rock-salt tin monotelluride, -1% biaxial strain in the (001) plane by PET-OMat-S (machine-learned potential) → elastic strain energy 2.372 meV/atom, mean in-plane normal stress in the tension-positive convention -1.185 GPa
Pt2AgCu5 (Cmmm), -1.5% biaxial strain in the (010) plane by SevenNet-l3i5 (machine-learned potential) → elastic strain energy 3.478 meV/atom, mean in-plane normal stress in the tension-positive convention -2.820 GPa
monoclinic CsCrP₂Se₇ (C2), +0.5% uniaxial strain along [100] by MACE-MPA-0 (machine-learned potential) → elastic strain energy 0.088 meV/atom, uniaxial stress σ (positive in tension) 0.178 GPa
SnO2 (C2), +1% biaxial strain in the (001) plane by PET-OMAD-S (machine-learned potential) → elastic strain energy 0.456 meV/atom, mean in-plane normal stress in the tension-positive convention 0.297 GPa
diaboleite (H₄Pb₂CuO₄Cl₂), +2% biaxial strain in the (001) plane, other dimensions held by CHGNet 0.3.0 (machine-learned potential) → elastic strain energy 2.532 meV/atom, mean in-plane normal stress in the tension-positive convention 1.193 GPa
rhombohedral PbCdSSe (R3m), +2% uniaxial strain along [0001] by DFT-PBE → elastic strain energy 1.641 meV/atom, uniaxial stress σ (positive in tension) 1.089 GPa
orthorhombic TiHf₂NbSi₄ (Pmmm), +1.2% shear strain between [010] and [001] by PET-OMat-S (machine-learned potential) → elastic strain energy 0.180 meV/atom, shearing stress 0.209 GPa
orthorhombic Ba₂SrTi₃O₉ (Amm2), -0.5% biaxial strain in the (001) plane by rigid-ion Morse (force field) (remark: doubtful) → elastic strain energy 0.685 meV/atom, mean in-plane normal stress in the tension-positive convention -1.767 GPa
GeSc₂Se₄, 2D form, +0.75% biaxial strain in its plane by rev-vdW-DF2 → elastic strain energy 0.812 meV/atom, mean in-plane stress (σxx + σyy)/2 (negative in compression) 1.040 N/m
monoclinic Li₂TaNbO₆ (C2/m), +2.4% uniaxial strain along [100], other dimensions held by DFT-PBEsol → elastic strain energy 3.730 meV/atom, uniaxial stress σ (positive in tension) 4.573 GPa
Heusler TiFe₂Sn (Fm3̄m), +3.38% shear strain between [001] and [110] by PET-OMat-S+D3(BJ) (machine-learned potential) → elastic strain energy 5.718 meV/atom, shearing stress 4.088 GPa
trigonal Hg₅Zn₃S₇Se (P3m1), -1% biaxial strain in the (11-20) plane by DFT-PBE → elastic strain energy 1.315 meV/atom, mean in-plane normal stress in the tension-positive convention -0.812 GPa
Y3Ni6Si2 (Im-3m), +2.4% uniaxial strain along [111] by SevenNet-0 (machine-learned potential) → elastic strain energy 3.946 meV/atom, uniaxial stress σ (positive in tension) 3.372 GPa
alpha-quartz silicon(IV) oxide (P3₂21), +1.6% biaxial strain in the (0001) plane, other dimensions held by PET-OMat-S+D3(BJ) (machine-learned potential) → elastic strain energy 1.977 meV/atom, mean in-plane normal stress in the tension-positive convention 1.556 GPa
monoclinic RbLiF₂ (C2/c), +2% uniaxial strain along [100] by PET-MAD-S 1.6 (machine-learned potential) → elastic strain energy 1.099 meV/atom, uniaxial stress σ (positive in tension) 1.117 GPa
cubic SrF2 (Fm-3m), +2.4% biaxial strain in the (110) plane by DFT-PBEsol → elastic strain energy 6.094 meV/atom, mean in-plane normal stress in the tension-positive convention 2.793 GPa